Computed values

With HSE06 with spin–orbit coupling, we obtain for AgHg$_{2}$InSe$_{4}$ (silver mercury indium selenide) (I$\bar{4}$2m, No. 121) an effective mass of holes m$_{h}$ along the highest-mass direction of 0.80 m0, a m$_{dh}$* of 0.60 m0 and an effective DOS N$_{v}$ (T = 300 K) of 1.2e+19 cm⁻³.
Calculations on Sn$_{2}$Cd$_{2}$SbAs$_{3}$ (C2, No. 5) with HSE06 with spin–orbit coupling yield an effective mass of holes m$_{h}$ along the highest-mass direction of 0.51 m0, a m$_{dh}$* of 0.25 m0 and an effective DOS N$_{v}$ (T = 300 K) of 3.2e+18 cm⁻³.
With HSE06 with spin–orbit coupling, we obtain for SnCdSbP (I2$_{1}$2$_{1}$2$_{1}$, No. 24) an effective mass of holes m$_{h}$ along the highest-mass direction of 0.40 m0, a m$_{dh}$* of 0.22 m0 and an effective DOS N$_{v}$ (T = 300 K) of 2.6e+18 cm⁻³.
Calculations on Sb4SiTe7 (P-3m1) with HSE06 with spin–orbit coupling yield an effective mass of holes m$_{h}$ along the highest-mass direction of 0.58 m0, a m$_{dh}$* of 0.074 m0 and an effective DOS N$_{v}$ (T = 300 K) of 5.1e+17 cm⁻³.
With HSE06 with spin–orbit coupling, we obtain for stannite-type SnHgCu$_{2}$S$_{4}$ an effective mass of holes m$_{h}$ along the highest-mass direction of 0.80 m0, a m$_{dh}$* of 0.80 m0 and an effective DOS N$_{v}$ (T = 300 K) of 1.8e+19 cm⁻³.
With HSE06, we obtain for 3R-TaSe$_{2}$ (R3m, No. 160) an effective mass of holes m$_{h}$ along the highest-mass direction of 5.7 m0, a m$_{dh}$* of 3.2 m0 and an effective DOS N$_{v}$ (T = 300 K) of 1.4e+20 cm⁻³.
With HSE06 with spin–orbit coupling, we obtain for CdHg$_{2}$Se$_{2}$S (Cmc2$_{1}$, No. 36) an effective mass of holes m$_{h}$ along the highest-mass direction of 1.2 m0, a m$_{dh}$* of 0.78 m0 and an effective DOS N$_{v}$ (T = 300 K) of 1.7e+19 cm⁻³.
Calculations on orthorhombic PdS$_{2}$ (Pbca, No. 61) with HSE06 with spin–orbit coupling yield an effective mass of holes m$_{h}$ along the highest-mass direction of 2.4 m0, a m$_{dh}$* of 1.1 m0 and an effective DOS N$_{v}$ (T = 300 K) of 2.8e+19 cm⁻³.
Calculations on Cu$_{3}$AsO$_{4}$ (I$\bar{4}$2m, No. 121) with HSE06 with spin–orbit coupling yield an effective mass of holes m$_{h}$ along the highest-mass direction of 6.5 m0, a m$_{dh}$* of 6.1 m0 and an effective DOS N$_{v}$ (T = 300 K) of 3.8e+20 cm⁻³.
Calculations on SnCdCu$_{2}$Te$_{2}$Se$_{2}$ (Fmm2, No. 42) with HSE06 with spin–orbit coupling yield an effective mass of holes m$_{h}$ along the highest-mass direction of 1.2 m0, a m$_{dh}$* of 0.36 m0 and an effective DOS N$_{v}$ (T = 300 K) of 5.4e+18 cm⁻³.
Calculations on Cr3S4-type FeTi2S4 (C2/m) with HSE06 yield an effective mass of holes m$_{h}$ along the highest-mass direction of 0.83 m0, a m$_{dh}$* of 0.89 m0 and an effective DOS N$_{v}$ (T = 300 K) of 2.1e+19 cm⁻³.
Calculations on CaN2 (I4/mmm) with HSE06 yield an effective mass of holes m$_{h}$ along the highest-mass direction of 1.5 m0, a m$_{dh}$* of 2.2 m0 and an effective DOS N$_{v}$ (T = 300 K) of 8.3e+19 cm⁻³.